DFT results

4H-silicon carbide (P6_3mc), S–vacancy complex (S_{C}–V_{Si}), 4H polytype, charge +1, spin 3/2, on the hexagonal site of Si and the quasi-cubic site of C, about Cs symmetry, nucleus: Si with 4 C at 1.84 to 1.89 Å, 1.84 Å from the atom with the most spin, mean of 4 alike
functional: r2SCAN on HSE06 geometries
remark: a state with opposed spins is lower; the ground state is unsure; the isotropic part lacks core polarization
²⁹Si a_iso: 10.9 MHz
axial spin-dipolar term b of the ²⁹Si A-tensor (A∥ = a_iso + 2b): 0.18 MHz

c-silicon, Au–Sb complex (Au_{Si}–Sb_{Si}), charge -1, spin 1/2, about Cs symmetry, nucleus: Si with 3 Si at 2.32 to 2.33 Å and 1 Au at 2.35 Å, 2.35 Å from the atom with the most spin
functional: DD-PBE0 on HSE06 geometries
remark: rough, as it's sensitive to the k-mesh; the isotropic part lacks core polarization
²⁹Si a_iso: 16.2 MHz
axial spin-dipolar term b of the ²⁹Si A-tensor (A∥ = a_iso + 2b): 0.42 MHz